Formula & System & Theory & Remark & Result \\
\hline
anatase-phase TiO2 with 1 Ti replaced by Er and 1 O replaced by F in a cell of 8 formula units & lowest-energy config. found, stress = 0, SG Cm & DFT-PBEsol & not checked against measurements & frequency of the lowest optical mode at Γ in the 24-atom cell without LO-TO splitting 32 cm-1; ω_max(Γ) (optical modes, 24-atom cell, no LO-TO splitting) 812 cm-1 \\
corundum (Al2O3) & beryllium on the aluminum site (Be_Al), charge state -1, off-center Be, phonon-carrier scattering neglected, directionally averaged & r2SCAN + T-matrix and Boltzmann transport & this method missed its lab check on dopants that give free carriers; the defect's scattering is probably a little low & lattice thermal conductivity at 300 K for a defect concentration of 1 × 10¹⁷ cm⁻³ 39.5 W/mK; κL at 300 K with 1 × 10¹⁸ defects/cm³ 39.4 W/mK; phonon contribution to the thermal conductivity at 300 K with 1 × 10¹⁹ defects per cm³ 38.8 W/mK; κL at 300 K with 1 × 10²⁰ defects/cm³ 34.6 W/mK; κ_lat(300 K) at a defect concentration of 1×10²¹ cm⁻³ 22.9 W/mK \\
zinc blende Al0.75Sc0.25N with O on 12.5% of the anion sites and compensating vacancies on 4.17% of the cation sites & stress-free, one quasi-random Al34Sc12N42O6 cell & r2SCAN+rVV10 & not checked against measurements & a-axis length 4.486 Å \\
As substituting for Si at the Σ3 (112)[1-10] symmetric tilt boundary in fluorite CoSi2 & replacing Si at the most compressed boundary site, coverage of one solute atom per 1.04 nm² & DFT (r2SCAN) & not checked against measurements & solute segregation energy, referenced to a substitutional site in bulk CoSi2 (negative values favour segregation) 0.02 eV \\
hydroxylated α-cristobalite SiO2(101) (single silanols, 4.9 OH/nm²) & band of the C-H stretch of CH bonded to two C and Hf (5 modes per cell) at the reacting site after the step O-Hf(C5H5)(NMe2)2* → O-HfH(C5H5)(NMe2)* + MeN=CH2 (earlier: HfCp(NMe2)3 binds at O-H and loses NMe2 as HNMe2), 1.6 nm² surface cell & DFT-PBEsol & not checked against measurements; the product may have lower forms; rough, from few k-points & IR band intensity per simulation cell (sum over both field directions parallel to the surface) 17 km/mol \\
the aqueous reaction H2O + SiF(OH)3 → HF + Si(OH)4 & undissociated molecules at 1 mol/L in pure water, no explicit solvent & DLPNO-CCSD(T)/CBS//B3LYP-D4 plus ωB97M-V/SMD solvation & checked against only a few measurements; the continuum hydrates HF too weakly & Gibbs free energy of reaction at 25 °C 35.1 kJ mol⁻¹ \\
gaseous YCp2(OEt) & - & PBE0-D3(BJ) & - & electric dipole moment 0.02 D; energy of the highest occupied molecular orbital -6.20 eV; calculated HOMO-LUMO separation 5.00 eV; ZPE correction to the electronic energy 621.8 kJ mol⁻¹; standard molar entropy at 298 K 523 J/(mol K); harmonic wavenumber of the most intense infrared absorption 1210 cm-1 \\
low-density non-crystalline InGaZnO4 (mass density 5.53 g/cm³) & Zn atom (bonded to 4 O; 3.95 Å from the defect) at an O vacancy holding one H (charge -1; as H on metal; the missing O was bonded to 2 In and 1 Zn; nearest metals In at 2.0 Å, In at 2.1 Å, Zn at 2.7 Å, Zn at 3.5 Å and In at 3.6 Å) & DFT (r2SCAN) & such values missed their lab check; a learned potential made the glass; it may ionize in a larger cell; metals trap two of the electrons, and in HSE06 such forms are almost never as stable as charge +1 & ⁶⁷Zn quadrupole coupling C_Q (eQV_zz/h) -10.8 MHz; asymmetry parameter η of the electric field gradient tensor 0.82 \\